Simulation summary

In3Ga3P5As (P3m1), +4.5% shear strain between [1-100] and [0001] by r²SCAN => calculated band gap 0.46 eV
CIrS4 (P21/c), +1.5% [100] uniaxial strain, lateral dimensions fixed by PBE => D(E) averaged from about 0.4 eV below to about 0.4 eV above E_F 0.138 states/eV per atom
AuNi3PtZn3 (P-4m2), +1.6% (100) biaxial strain by PET-OMat-S (machine-learned potential) => strain energy per atom 2.617 meV per atom, average in-plane normal stress (+ tensile, − compressive) 1.881 GPa
10H-SiC (P3m1), at 5 GPa by r²SCAN => calculated min. direct gap 3.557 eV [lab value: SiC (cubic, F-43m) at ambient pressure: smallest direct gap 6.0 eV (300 K)]
GeSi2N4 (P21/m), +1% uniaxial strain along [010] by PET-OMat-S (machine-learned potential) => strain energy per atom 1.608 meV per atom, longitudinal stress in uniaxial tension (+) or compression (−) 4.352 GPa
O2Si (Ima2) by optB88-vdW => calculated band gap 6.25 eV [lab value: O2Si (amorphous, fused silica): band gap 9.0 eV (298 K)]
LaBiRu2O6 (R32) by LDA (remark: doubtful: it includes the strain energy of another functional's geometry) => formation energy from the elements -1.91 eV per atom
PbSi11 (P3m1), constrained to the GeSi11 lattice by MACE-MPA-0 (machine-learned potential) => elastic stiffness constant C44 27.79 GPa